Calculated properties

GaP (F-43m) with Mg on 1.56% of the Ga sites (3.9×10²⁰ cm⁻³), periodic array of neutral dopants, at the undoped r2SCAN lattice, no spin-orbit coupling | TASK on r2SCAN geometries (remark: not checked against measurements) | Fermi level position below the valence band maximum 0.138 eV | CBM position above EF 2.488 eV
Na-substituted ZnSe (F-43m, Zn-site dopant fraction 6.25%, dopant concentration 1.4×10²¹ cm⁻³), without spin-orbit coupling, periodic arrangement of neutral dopant atoms, undoped bulk r2SCAN cell dimensions | TASK on r2SCAN geometries (remark: not checked against measurements) | Fermi level position below the valence band maximum 0.187 eV | CBM position above EF 3.117 eV
2H-WSe2 (P63/mmc) with 6.25% of the Se atoms replaced by Sb (2.0×10²¹ cm⁻³), layered bulk, neutral dopants in a periodic supercell, undoped r2SCAN+rVV10 lattice parameters, without SOC | TASK on r2SCAN+rVV10 geometries (remark: not checked against measurements) | Fermi level depth below the valence band maximum (undoped host, rigid-band approximation, same hole concentration) 0.460 eV | DOS(EF) of the pristine host under equivalent rigid-band hole doping 1.1e+22 per eV per cm³
BP (F-43m) with C on 6.25% of the P sites (2.7×10²¹ cm⁻³), periodic array of neutral dopants, at the undoped r2SCAN lattice, no spin-orbit coupling | HSE06 on r2SCAN geometries (remark: not checked against measurements) | Fermi level position below the valence band maximum 0.575 eV | CBM position above EF 2.464 eV
Ga-site-doped GaP (F-43m) with 7.7×10²⁰ Mg atoms per cm³ (3.12% of that sublattice), without spin-orbit coupling, periodic arrangement of neutral dopant atoms, undoped bulk r2SCAN cell dimensions | TASK on r2SCAN geometries (remark: not checked against measurements) | Fermi level position below the valence band maximum 0.211 eV | CBM position above EF 2.571 eV
Zn-site-doped ZnSe (F-43m) with 6.9×10²⁰ Li atoms per cm³ (3.12% of that sublattice), without spin-orbit coupling, periodic arrangement of neutral dopant atoms, undoped bulk r2SCAN cell dimensions | TASK on r2SCAN geometries (remark: not checked against measurements) | E_VBM − EF of the pure host at equal hole concentration with a homogeneous compensating background charge 0.145 eV
C-doped GaAlAs2 (P-4m2, 1.56% of As sites substituted, 3.4×10²⁰ cm⁻³), non-SOC calculation, ordered alloy host at its undoped r2SCAN lattice constants, periodic neutral impurity array | LAK on r2SCAN geometries (remark: not checked against measurements) | E_VBM − EF of the pure host at equal hole concentration with a homogeneous compensating background charge 0.120 eV
In-site-doped InAs (F-43m) with 2.8×10²⁰ Hg atoms per cm³ (1.56% of that sublattice), neutral dopants in a periodic supercell, lattice constants fixed at the undoped r2SCAN+rVV10 values, without SOC | TASK on r2SCAN geometries (remark: not checked against measurements) | E_VBM − EF of the pure host at equal hole concentration with a homogeneous compensating background charge 0.119 eV
Tl-doped Si3Ge (P-4m2, 2.08% of Si sites substituted, 7.5×10²⁰ cm⁻³), long-range-ordered alloy, q = 0 dopant with periodic images, nearest neighbors 2 Si and 2 Ge, r2SCAN lattice of the undoped host, site point group mm2, no SOC | HSE06 on r2SCAN geometries (remark: not checked against measurements; another form is close in energy, and other methods may prefer it; the band is ill-defined at some k-points) | Fermi level position below the valence band maximum 0.215 eV | CBM position above EF 0.932 eV
C-substituted GaP (F-43m, P-site dopant fraction 6.25%, dopant concentration 1.5×10²¹ cm⁻³), without spin-orbit coupling, periodic arrangement of neutral dopant atoms, undoped bulk r2SCAN cell dimensions | HSE06 on r2SCAN geometries (remark: not checked against measurements) | Fermi level depth below the valence band maximum (undoped host, rigid-band approximation, same hole concentration) 0.341 eV | DOS(EF) of the pristine host under equivalent rigid-band hole doping 7.1e+21 per eV per cm³
Be-substituted BP (F-43m, B-site dopant fraction 6.25%, dopant concentration 2.7×10²¹ cm⁻³), without spin-orbit coupling, periodic arrangement of neutral dopant atoms, undoped bulk r2SCAN cell dimensions | HSE06 on r2SCAN geometries (remark: not checked against measurements; the Fermi level is uncertain) | Fermi level position below the valence band maximum 0.526 eV | CBM position above EF 2.302 eV
Be-substituted AlP (F-43m, Al-site dopant fraction 6.25%, dopant concentration 1.5×10²¹ cm⁻³), without spin-orbit coupling, periodic arrangement of neutral dopant atoms, undoped bulk r2SCAN cell dimensions | LAK on r2SCAN geometries (remark: not checked against measurements) | Fermi level position below the valence band maximum 0.198 eV | CBM position above EF 2.578 eV
In-site-doped InAs (F-43m) with 5.6×10²⁰ Ca atoms per cm³ (3.12% of that sublattice), neutral dopants in a periodic supercell, lattice constants fixed at the undoped r2SCAN+rVV10 values, without SOC | r2SCAN (remark: not checked against measurements) | Fermi level depth below the valence band maximum (undoped host, rigid-band approximation, same hole concentration) 0.182 eV | DOS(EF) of the pristine host under equivalent rigid-band hole doping 4.7e+21 per eV per cm³
BAs (F-43m) with Zn on 1.56% of the B sites (5.7×10²⁰ cm⁻³), periodic array of neutral dopants, at the undoped r2SCAN lattice, no spin-orbit coupling | TASK on r2SCAN geometries (remark: not checked against measurements) | E_VBM − EF of the pure host at equal hole concentration with a homogeneous compensating background charge 0.285 eV
Al-site-doped AlSb (F-43m) with 5.4×10²⁰ Be atoms per cm³ (3.12% of that sublattice), neutral dopants in a periodic supercell, lattice constants fixed at the undoped r2SCAN+rVV10 values, without SOC | LAK on r2SCAN geometries (remark: not checked against measurements) | E_VBM − EF of the pure host at equal hole concentration with a homogeneous compensating background charge 0.180 eV
Si-substituted GaSb (F-43m, Sb-site dopant fraction 6.25%, dopant concentration 1.1×10²¹ cm⁻³), neutral dopants in a periodic supercell, lattice constants fixed at the undoped r2SCAN+rVV10 values, without SOC | HSE06 on r2SCAN geometries (remark: not checked against measurements) | E_VBM − EF of the pure host at equal hole concentration with a homogeneous compensating background charge 0.388 eV
Zn-doped GaAlAs2 (P-4m2, 6.25% of Al sites substituted, 6.8×10²⁰ cm⁻³), non-SOC calculation, ordered alloy host at its undoped r2SCAN lattice constants, periodic neutral impurity array | LAK on r2SCAN geometries (remark: not checked against measurements) | Fermi level depth below the valence band maximum (undoped host, rigid-band approximation, same hole concentration) 0.185 eV | DOS(EF) of the pristine host under equivalent rigid-band hole doping 5.9e+21 per eV per cm³
Al-site-doped AlAs (F-43m) with 6.8×10²⁰ Cd atoms per cm³ (3.12% of that sublattice), without spin-orbit coupling, periodic arrangement of neutral dopant atoms, undoped bulk r2SCAN cell dimensions | LAK on r2SCAN geometries (remark: not checked against measurements) | Fermi level position below the valence band maximum 0.114 eV | CBM position above EF 2.171 eV
Mg-doped GaAlAs2 (P-4m2, 6.25% of Ga sites substituted, 6.8×10²⁰ cm⁻³), non-SOC calculation, ordered alloy host at its undoped r2SCAN lattice constants, periodic neutral impurity array | HSE06 on r2SCAN geometries (remark: not checked against measurements) | Fermi level depth below the valence band maximum (undoped host, rigid-band approximation, same hole concentration) 0.188 eV | DOS(EF) of the pristine host under equivalent rigid-band hole doping 5.7e+21 per eV per cm³
Cu-substituted ZnTe (F-43m, Zn-site dopant fraction 6.25%, dopant concentration 1.1×10²¹ cm⁻³), neutral dopants in a periodic supercell, lattice constants fixed at the undoped r2SCAN+rVV10 values, without SOC | TASK on r2SCAN geometries (remark: not checked against measurements) | Fermi level position below the valence band maximum 0.194 eV | CBM position above EF 2.651 eV
Cd-substituted AlSb (F-43m, Al-site dopant fraction 6.25%, dopant concentration 1.1×10²¹ cm⁻³), neutral dopants in a periodic supercell, lattice constants fixed at the undoped r2SCAN+rVV10 values, without SOC | HSE06 on r2SCAN geometries (remark: not checked against measurements) | Fermi level position below the valence band maximum 0.246 eV | CBM position above EF 1.898 eV
Ca-substituted GaAs (F-43m, Ga-site dopant fraction 6.25%, dopant concentration 1.4×10²¹ cm⁻³), without spin-orbit coupling, periodic arrangement of neutral dopant atoms, undoped bulk r2SCAN cell dimensions | HSE06 on r2SCAN geometries (remark: not checked against measurements) | Fermi level position below the valence band maximum 0.251 eV | CBM position above EF 1.596 eV
GaAlAs2 in the P-4m2 structure with 12.5% Mg occupancy of the Ga sublattice (1.4×10²¹ cm⁻³), non-SOC calculation, ordered alloy host at its undoped r2SCAN lattice constants, periodic neutral impurity array | LAK on r2SCAN geometries (remark: not checked against measurements) | Fermi level position below the valence band maximum 0.247 eV | CBM position above EF 2.177 eV
Be-doped Si3Ge (P-4m2, 2.08% of Si sites substituted, 7.5×10²⁰ cm⁻³), long-range-ordered alloy, q = 0 dopant with periodic images, nearest neighbors 2 Si and 2 Ge, r2SCAN lattice of the undoped host, site point group mm2, no SOC | HSE06 on r2SCAN geometries (remark: not checked against measurements; another form is close in energy, and other methods may prefer it) | Fermi level position below the valence band maximum 0.406 eV | CBM position above EF 1.167 eV